Computed values

1. β-Si3N4 (P63/m), hydrogen at an interstitial site (H_i), charge state +1, free-carrier scattering neglected, defect concentration 1 × 10²⁰ cm⁻³, directionally averaged: HSE06 (partly with r2SCAN force constants) + T-matrix and Boltzmann transport (remark: the same calculation in r2SCAN missed its lab check on dopants that give free carriers; the defect's scattering is probably a little low; this method makes the pure crystal's conductivity far too high) Δ(1/κ) at 300 K 0.78 m K/kW